Calculated properties

Compound, Space group, System, Method, Computed band gap E_g [eV], measured
tantalum(III) nitride, "P6_3/mmc, hexagonal", -, HSE12s, 0.00, "TaN (ε, hexagonal, P-62m): band gap = 0 eV (a metal, no gap)"
TiCoAl, Cmcm, "(001) surface, 10.0 Å film", HSE12s, 0.00, -